Calculated properties

Calculations on Fe2PdPt6 (space group C2/m) with r²SCAN+SOC yield a magnetic anisotropy constant of 3.94 MJ/m³, a magnetic anisotropy energy of 1.6 meV per magnetic atom, a magnetic anisotropy field of 13 T, a magnetic hardness parameter of 2.83 and a bound on the energy product of 123 kJ/m³.

Calculations on Sr2CaGa (space group I-4) with r2SCAN meta-GGA yield a quadrupole coupling size (Ga) of 12.6 MHz and a highest NQR line (Ga) of 6.81 MHz.

Calculations on Sr2Pt2Sn3 (space group C2/m) with r2SCAN meta-GGA yield a field gradient Vzz (Pt) of -7.57 ×10²¹ V/m² and a field gradient's asymmetry (Pt) of 0.91.

Calculations on NbMnFeGe (space group #216) with r²SCAN+SOC yield an orbital moments (spins along c, Mn) of 0.024 μB, an orbital moments (spins along c, Fe) of 0.050 μB, an orbital moments (spins along a, Mn) of 0.014 μB and an orbital moments (spins along a, Fe) of 0.039 μB.